Calculated properties

formula	system	functional	remark	ΔE of ligand uptake [eV]
fluorinated monoclinic HfO2(-111), with 18.3 F per nm²	reaction Hf(NH2)3* + F* + NH3(g) → Hf(NH2)4* + HF(g) at a top Hf atom (originally bonded to already come out onto the surface, 6.3 Å from its site, and has 6 F), in a rebuilt form of the surface, 1.31 nm² cell	rev-vdW-DF2//r²SCAN+rVV10	not checked against measurements; the surface has many rebuilt forms, and lower ones may exist; the surface is metastable, as it has a lower form	0.99